DFT results

Sc4InGaN2 (space group P-6m2), Se incorporated on the N sublattice (SeN), 1 in 8; r2SCAN; near-Fermi-level density of states (DOS, window half-width ≈ 0.4 eV) 0.447 states/eV per atom